{"compound": "cobalt disilicide (CoSi2)", "space_group": "Fm-3m", "system": "(110) surface plane", "method": "r²SCAN+rVV10//rev-vdW-DF2", "remark": "not checked against measurements", "surface energy [J/m^2]": 2.18}
{"compound": "CH2CHC* + O* → CHCHC* + OH* on Ir(111)", "method": "harmonic transition-state theory on optB88-vdW//rev-vdW-DF2", "remark": "the same calculation in rev-vdW-DF2 missed its lab check on barriers", "log10 of the forward reaction rate per site in s⁻¹ at unit coverages and 200 °C": -1.0, "log10 of the forward reaction rate per site in s⁻¹ at unit coverages and 300 °C": 1.5, "log10 of the forward reaction rate per site in s⁻¹ at unit coverages and 400 °C": 3.2, "log₁₀(k_−1/s⁻¹), reverse step, per site with θ = 1 for each reacting adsorbate, T = 300 °C": 4.9}
{"compound": "gas-phase ion-pair formation e⁻ + GeH2(SMe2) → GeH2⁻ + Me2S⁺ + e⁻", "method": "r²SCAN-D4//ωB97X-D3(BJ)", "remark": "not checked against measurements", "thermochemical threshold at 0 K [eV]": 8.24}
{"compound": "Si in place of one Co atom 4.0 Å below the ferromagnetic Co(0001) surface", "method": "rev-vdW-DF2", "height h of Si above the top atoms of the bare surface [Å]": -3.97, "deviation of the silicon atom from the regular lattice position [Å]": 0.00, "nearest-neighbor Si–Co distance [Å]": 2.45, "net Bader charge of Si [e]": 0.20, "change in the slab's magnetic moment [μB]": -3.4, "Δr_max (host atoms) [Å]": 0.02}
{"compound": "the aqueous cleavage of the Si-O bond of SiF3-OSi(OSiH3)3 (a cluster model of SiO2) by F⁻", "system": "3 further explicit waters, etchant at 1 mol/L, associative path", "method": "LC-ωPBE-D3(BJ)/SMD//B3LYP-D4", "remark": "this method missed its lab check; no saddle was found, so a constrained structure stands in for it", "ΔG‡(TS1) vs. separated reactants (Si–F formation, 25 °C) [kJ mol⁻¹]": 34.3}
{"compound": "monolayer MoS2 capped with two WS2 layers in an overall AbA CaC AcA registry (lowest layer first)", "system": "sites lettered from the bottom, anions in capitals, strained to a common lattice", "method": "rev-vdW-DF2", "remark": "not checked against measurements", "theoretical E_gap [eV]": 1.11}
{"compound": "amorphous In-Zn mixed oxide with a molar In-to-Zn ratio of 1:1", "system": "O atom (bonded to 2 In and 2 Zn; 3.71 Å from the defect) at an O vacancy (charge 0; the missing O was bonded to 2 In and 1 Zn; nearest metals In at 1.7 Å, Zn at 1.7 Å, In at 1.8 Å, Zn at 3.4 Å and Zn at 3.5 Å)", "method": "HSE06 on r²SCAN geometries", "remark": "such values missed their lab check; a learned potential made the glass", "¹⁷O quadrupolar coupling constant C_Q [MHz]": -2.07}
{"compound": "a-HfO2", "system": "reaction Hf-O + H2 → Hf-H + H-O of one molecule with one Hf-O bond, at the bond with the lowest transition state found", "method": "r²SCAN on r²SCAN+rVV10 geometries", "remark": "barely checked against measurements; a learned potential made the glass; probably about 0.2 eV too low, to judge by coupled cluster on molecules; the search is unsure in glasses with a metal; the attacked bond doesn't fully break; a higher saddle may lie on the way", "barrier height from the molecule's lowest-energy configuration adjacent to the bond [eV]": 0.65}
{"compound": "bare a-InGaZnO4", "system": "etch step *ZnF + HF(g) → *ZnF-F + H (on 1 O) (HF splitting its H-F bond; once the site has reacted with 1 HF), at a site with one Zn that starts bonded to F at 1.96, O at 1.96, O at 1.98 and O at 2.04 Å, 1.16 nm² cell", "method": "RPBE//r²SCAN+rVV10", "remark": "not checked against measurements; one patch of a glass that a learned potential made; the reference surface relaxed to a lower form", "adsorption energy ΔE_ads of the unreacted species (more negative = more strongly bound) [eV]": -0.46, "reaction energy ΔE_r (product relative to isolated reactants) [eV]": -0.38}
{"compound": "niobium arsenide (NbAs)", "space_group": "I4_1md", "system": "freestanding 1.77-nm-thick (001)-oriented thin film, 12 atomic layers, unlike faces with the top one Nb-terminated, with 8.3 H atoms/nm² adsorbed in an ordered layer on the top face", "method": "PBEsol + non-self-consistent spin-orbit coupling on rescaled r²SCAN geometries", "remark": "functionals differ widely on its moments", "density of states at the Fermi energy per conductor atom [states/(eV atom)]": 0.414}
{"compound": "gaseous FeI2(CO)2⁻", "system": "quartet, anion of: dicarbonyldiiodoiron", "method": "ωB97X-D3(BJ)", "net atomic charge of iron in the Hirshfeld scheme [e]": -0.01, "Hirshfeld partial charge on each iodine atom [e]": -0.43, "net Hirshfeld charge of each carbonyl (CO) ligand [e]": -0.07, "Fe Hirshfeld spin population": 2.94, "Hirshfeld spin density on each iodine atom": 0.10, "Hirshfeld spin population per carbonyl ligand": -0.07}
{"compound": "Al(CH3)2ClI* → Al(CH3)ClI* + CH3* on Al-terminated θ-CuAl2(001)", "method": "rev-vdW-DF2", "Al-C separation at the saddle point for the dissociating bond [Å]": 2.89, "imaginary frequency of the transition state (magnitude, rigid slab) [cm⁻¹]": 66, "ZPE correction to E_a,fwd [eV]": -0.01}
{"compound": "bare TiN (100) substrate", "system": "C atom (bonded to H, O and C, and to Ti of the surface) of intact adsorbed MeCHO, coverage 0.86 per nm²", "method": "r²SCAN ΔSCF on r²SCAN+rVV10 geometries", "remark": "its lab check passed, but had no case like this", "C 1s binding energy (referenced to the Fermi level, calibrated to one measured line) [eV]": 284.55}
{"compound": "TMS-functionalized α-cristobalite SiO2(101) with 2.4 O-TMS and 2.4 OH per nm²", "system": "C atom (bonded to 3 H and C; one of 2 alike) of intact adsorbed AlMe2(OiPr), coverage 0.61 per nm²", "method": "r²SCAN+rVV10", "remark": "one of several forms of this termination", "bond length d(C-H) [Å]": 1.09, "d_C-C [Å]": 1.52, "z − z(top heavy atom of the adsorbate-free surface) [Å]": 1.3}
{"compound": "otherwise uncovered Si(001)-2×1 surface, one Ge atom buried just below the reacting site", "system": "reaction Cl* + H* → HCl(g) (recombinative desorption) at the two atoms of one dimer (Si-Cl and Si-H), 2.36 nm² cell", "method": "HSE06-D3(BJ)//r²SCAN+rVV10", "remark": "not checked against measurements", "reaction energy ΔE_r to the isolated products [eV]": 2.85, "E_rxn, adsorbed final state, no desorption [eV]": 2.78, "energy needed to release the adsorbed product into the gas phase [eV]": 0.07}
{"compound": "solid C4H11ClGe (SMILES [CH3][Ge]([CH3])([CH3])[CH2]Cl)", "system": "molecular crystal, space group Pna21, 4 formula units per primitive cell, hypothetical packing copied from the Si analogue", "method": "r²SCAN-D4//rev-vdW-DF2", "remark": "the same calculation in rev-vdW-DF2 missed its lab check on differences between like compounds; melting and decomposition are ignored", "log10(p_vap/Pa) at -100 °C": -0.5, "log10(p_vap/Pa) at -50 °C": 2.9, "log10(p_vap/Pa) at 0 °C": 5.1, "log10(p_vap/Pa) at 25 °C": 5.9, "sublimation temperature at 1 Torr vapor pressure [K]": 209}
{"compound": "an adlayer of SiH on Ni/Si-terminated NiSi(111)", "system": "1.16 nm² cell", "method": "rev-vdW-DF2", "work function for an areal density of 10.4 adsorbates per nm² [eV]": 4.76, "Δq_Bader per adsorbate (mean, negative for electron gain) at 10.4 nm⁻² [e]": 0.09, "work function for an areal density of 12.1 adsorbates per nm² [eV]": 4.56, "Δq_Bader per adsorbate (mean, negative for electron gain) at 12.1 nm⁻² [e]": 0.06}
{"compound": "loss of one Cl atom from adsorbed SiCl3I to the surface, forming SiCl2I* and Cl*, on Si-terminated NiSi2(111)", "method": "r²SCAN+rVV10//rev-vdW-DF2", "remark": "not checked against measurements", "surface reaction energy ΔE, each adsorbate in its own cell [eV]": -1.22}
{"compound": "Si3N4", "space_group": "P63/m", "system": "(0001) surface, β-Si3N4-type structure, 17.4 Å slab, relaxed in the 1×1 cell, cut between atomic planes 1.45 Å apart, with Si and N outermost on both sides, on one of the slab's two faces, for the outermost N atom", "method": "DFT (r2SCAN)", "remark": "may depend on the slab's thickness", "outward displacement from the ideal bulk position [Å]": 0.49, "in-plane shift Δr_∥ from the bulk lattice site [Å]": 0.83, "q_Bader [e]": -2.16, "minimum N-Si distance [Å]": 1.622}
{"compound": "gas-phase ion-pair formation e⁻ + AlMe2(NMe3) → AlMe(NMe3)⁺ + CH3⁻ + e⁻", "method": "B2GP-PLYP-D3(BJ)//ωB97X-D3(BJ)", "remark": "not checked against measurements", "thermochemical threshold at 0 K [eV]": 8.20}
{"compound": "gas-phase reaction Ta(OtBu)5 + H2O → Ta(OH)(OtBu)4 + tBuOH", "method": "ωB97M(2)//PBE0-D3(BJ)", "remark": "not checked against measurements", "ΔrH(298 K) [kJ mol⁻¹]": 7.1}
{"compound": "amorphous In-Ga-Zn oxide (In:Ga:Zn = 4:1:1)", "system": "O atom (bonded to 2 In and 1 Ga at 1.86 to 2.13 Å), defect-free, quenched sample 1", "method": "r²SCAN with semicore states", "remark": "such values missed their lab check; a learned potential made the glass", "¹⁷O quadrupolar coupling constant C_Q [MHz]": 3.37}
{"compound": "Pca2₁ Hf0.5Zr0.5O2 with 3.12% Ca on cation sites, compensated by vacancies on 1.56% of O sites", "system": "clamped to the polar phase's (001) plane at 0% biaxial strain, in its own lowest orientation, one quasi-random Zr16Hf15CaO63 cell", "method": "r²SCAN+rVV10", "remark": "not checked against measurements", "theoretical E_gap (counting any defect levels) [eV]": 3.96}
{"compound": "amorphous Ga-Zn oxide (Ga:Zn = 2:1)", "system": "Ga atom (neighbours O at 1.83, 1.86 and 1.88 Å; nearest metal Ga at 3.12 Å; 1.86 Å from the defect) with the most spin in its sphere at an O vacancy (charge +1; the missing O was bonded to 3 Ga; nearest metals Ga at 1.9 Å, Ga at 2.1 Å, Ga at 2.4 Å, Ga at 2.8 Å and Zn at 3.1 Å)", "method": "LAK on r²SCAN geometries", "remark": "not checked against measurements; a learned potential made the glass; the isotropic part lacks core polarization; this form is never the stable one in HSE06", "⁶⁹Ga isotropic hyperfine coupling constant [MHz]": 1833, "principal value of A(⁶⁹Ga) with the smallest magnitude [MHz]": 1768, "gallium-69 principal hyperfine parameter A of intermediate magnitude [MHz]": 1768, "largest-magnitude principal component of the gallium-69 hyperfine interaction [MHz]": 1964}